DD-PBE0 gives KNaZn2As2 (P-3m1) (at the lattice parameters of KNaZn2P2) a theoretical band gap of 1.26 eV.

HSE06 predicts that MgCd2Se3 (P63mc) has a theoretical band gap of 2.05 eV.

TPSSh predicts that La4Se5S (P-1) has a theoretical band gap of 2.21 eV.

CAM-B3LYP predicts that chalcopyrite zinc silicon nitride (under an applied pressure of 10 GPa) has a theoretical band gap of 7.90 eV.

HISS+SOC gives BeCd2ZnS4 (R3m) a theoretical band gap of 3.04 eV.

LDA gives Nb4Co3Ir (I4/mmm) (-4.5% uniaxial strain along [110]) a theoretical band gap of 0.00 eV.

HSE06 gives Zr6Mn2FeRh3 (Cmmm) a theoretical band gap of 0.00 eV.

r²SCAN predicts that CoAuIn (Imma) has a theoretical band gap of 0.00 eV.

LDA+SOC predicts that FePdPt2 (P4/mmm) (-0.75% uniaxial strain along [110]) has a theoretical band gap of 0.00 eV.

OFR2 predicts that HfZrTiS6 (P312) (at the lattice parameters of HfZrTiSe6) has a theoretical band gap of 0.96 eV.

HSE06 gives Ba4Y3LuO10 (Cm) ((010)-plane biaxial strain: -2%) a theoretical band gap of 4.04 eV.

DD-r2SCANH predicts that zinc-blende cadmium sulphide (F-43m) has a theoretical band gap of 2.61 eV. In experiments on it, the band gap is 2.42 eV (sphalerite, 298 K).